DFT results

When Cd0.75Mg0.25S/Si0.0625Ge0.9375 on MgS0.9375Te0.0625(110) is calculated with HSE06 with spin–orbit coupling, the hole barrier from the first layer into the second is -2.066 eV, the calculated first layer's gap is 2.575 eV and the calculated second layer's gap is 0.583 eV.
When an Al0.5625Ga0.4375As0.4375Sb0.5625/GaSb0.75As0.25 heterostructure, strained to GaSb0.75As0.25 (001) is calculated with HSE06 with spin–orbit coupling, the electron barrier from the first layer into the second is -0.407 eV, the hole barrier from the first layer into the second is -0.327 eV, the calculated first layer's gap is 1.305 eV and the calculated second layer's gap is 0.570 eV.
We ran r2SCAN+rVV10 on orthorhombic Bi2GeO5 (100) on tetragonal BaSrTi2O6 (110) [perovskite (100)] and found that its work of separation is 1.71 J/m², its shortest distance across is 1.94 Å and its interface dipole is 0.51 eV.
When Cu3Au (111) on a BiOCl (001) substrate is calculated with r2SCAN+rVV10 (remark: this method failed a lab check: a work of adhesion's change between two substrates), the work of separation is 0.42 J/m², the work of adhesion (at most twice the metal's surface energy) is 0.42 J/m² and the contact angle is 138 degrees.
When C2/c LiTa3O8(110) on F-43m InAs(110) is calculated with r2SCAN+rVV10 with HSE06 band edges, the valence offset (film less substrate) is -3.52 eV and the conduction offset (film less substrate) is 1.09 eV.
We ran r2SCAN with HSE06 band edges on Pd2B on AlN(0001) (remark: this method failed its lab check) and found that its electron barrier is 2.89 eV and its hole barrier is 2.72 eV.
When orthorhombic Nb5B6 (010) on cubic YP (100) is calculated with r2SCAN+rVV10, the work of separation is 2.49 J/m², the shortest distance across is 2.57 Å and the contact potential is 0.18 eV.
We ran DFT (r2SCAN) on the β-Ga2O3 (-201)/CuTe interface and found that its interface energy is 1.27 J/m².
We ran DFT (r2SCAN) on the Si (100)/ZrIr3 interface and found that its interface energy is -0.01 J/m².
We ran r2SCAN+rVV10 on Fm-3m NdTe(100) on P213 PdGa(100) and found that its work of separation is 1.40 J/m², its shortest distance across is 2.71 Å and its contact potential is -1.15 eV.
We ran r2SCAN+rVV10 on R-3 Mo3Te4(11-20) on P63/mcm Zr5Ge3(10-10) and found that its work of separation is 2.25 J/m², its shortest distance across is 2.72 Å and its contact potential is 1.48 eV.
When NiPt on amorphous Al2O3 is calculated with DFT (r2SCAN) (remark: a learned potential made the glass; this method failed a lab check: effective work function on HfO₂), the effective work function is 5.120 eV.
When orthorhombic TiSi (210) on hexagonal ZnO (10-10) is calculated with r2SCAN+rVV10 (remark: this method failed a lab check: work of separation), the work of separation is 1.85 J/m².
When Fe(110) on SrVO3(110) (cubic perovskite structure) is calculated with r2SCAN+rVV10, the work of separation is 2.03 J/m², the work of adhesion (at most twice the metal's surface energy) is 2.03 J/m², the contact angle is 107 degrees and the spacing is 1.23 Å.
When PbFCl-type LaSF (001) on α-SrBr2 (001) is calculated with r2SCAN+rVV10, the work of separation is 0.48 J/m², the shortest distance across is 2.79 Å and the interface dipole is 0.17 eV.
When the Si (111)/Ni5Ga3 interface is calculated with DFT (r2SCAN), the interface energy is 0.40 J/m².
When Be (0001) on a B-ended ScB2 (11−21) substrate is calculated with r2SCAN+rVV10, the work of separation is 3.79 J/m², the work of adhesion (at most twice the metal's surface energy) is 3.79 J/m², the contact angle is 26 degrees and the spacing is 1.35 Å.
We ran r2SCAN+rVV10 on cubic LiCl (100) on monoclinic HfSe3 (001) and found that its work of separation is 0.27 J/m², its shortest distance across is 3.19 Å and its interface dipole is 0.22 eV.
We ran r2SCAN+rVV10 on t-ZrO2 (001) on tetragonal Pb2ZrTiO6 (110) [perovskite (100)] and found that its work of separation is 1.64 J/m², its shortest distance across is 1.91 Å and its interface dipole is 1.11 eV.
We ran r2SCAN with hybrid band edges on amorphous Ba0.6Al0.4O1.2 on 4H-SiC (remark: a learned potential made the glass; this method failed a lab check: barrier for electrons) and found that its electron barrier is 0.376 eV.
When Fm-3m SrO(100) on P-43m Cu3TaSe4(100) is calculated with r2SCAN+rVV10 with HSE06 band edges, the valence offset (film less substrate) is -0.07 eV and the conduction offset (film less substrate) is 2.31 eV.
We ran HSE06 with spin–orbit coupling on an AlSb0.5As0.5/InP heterostructure, strained to InP (001) and found that its electron barrier from the first layer into the second is -0.621 eV, its hole barrier from the first layer into the second is 0.439 eV, its calculated first layer's gap is 1.566 eV and its calculated second layer's gap is 1.384 eV.
We ran r2SCAN+rVV10 with HSE06 band edges on bixbyite Tm2O3 (110) on ferroelectric orthorhombic HfO2 (110) (remark: 4f levels left out) and found that its valence offset (film less substrate) is -0.12 eV and its conduction offset (film less substrate) is -0.51 eV.
When monolayer WS2 on a Ta2Se electrode is calculated with r2SCAN+rVV10, the unrelaxed work of separation is 0.346 J/m², the spacing is 3.297 Å, the work function of the contact is 3.759 eV and the change of vacuum level on adding the sheet is 0.315 eV.
When P42/mnm RuO2(110) on R-3m Sb2Te3(0001) is calculated with r2SCAN+rVV10 (remark: this method failed a lab check: work of separation), the work of separation is 0.47 J/m².
When FeB-type TiB (101) on cubic Mg2Si (111) is calculated with r2SCAN+rVV10 (remark: this method failed a lab check: work of separation), the work of separation is 2.51 J/m².
When the diamond (111)/TaGe2 interface is calculated with DFT (r2SCAN), the interface energy is 3.22 J/m².
We ran DFT (r2SCAN) on interstitial Cl at the AlAs/GaAs(001) interface (1.56×10¹⁴ atoms/cm²) and found that its energy relative to the main interface site (as an interstitial, in the interior of GaAs) is 0.35 eV, its energy relative to the main interface site (as an interstitial, in the interface) is 0.00 eV and its energy relative to the main interface site (as an interstitial, in the interior of AlAs) is 0.02 eV.
We ran HSE06 with spin–orbit coupling on a GaP0.625As0.375/Ga0.8125Al0.1875As heterostructure, strained to GaP0.625As0.375 (001) and found that its electron barrier from the first layer into the second is -0.083 eV, its hole barrier from the first layer into the second is -0.293 eV, its calculated first layer's gap is 2.037 eV and its calculated second layer's gap is 1.661 eV.
When LuPt on amorphous ZrO2 is calculated with DFT (r2SCAN) (remark: a learned potential made the glass; this method failed a lab check: effective work function on HfO₂), the effective work function is 3.622 eV.
We ran r2SCAN+rVV10 on Pt(111) on BiOCl(001) (matlockite structure) and found that its spacing is 2.94 Å.
We ran DFT (r2SCAN) on Ru-for-Ni substitution at the NiSi/Si interface, NiSi(100) ∥ Si(111) (1.3×10¹⁴ atoms/cm²) (remark: the contact is strongly strained; an idealized interface; this method failed its lab check) and found that its energy relative to the main interface site (in place of Si, in the interior of Si) is 2.69 eV, its energy relative to the main interface site (in place of Ni, in the first atomic layer of NiSi) is 0.00 eV, its energy relative to the main interface site (in place of Ni, in the fourth atomic layer of NiSi) is 0.21 eV and its energy relative to the main interface site (in place of Ni, in the interior of NiSi) is 0.42 eV.